At the r²SCAN level, HfZr2Si3O12 in #141 shows a density of 5.40 g/cm³ and a cohesive energy of 7.09 eV/atom.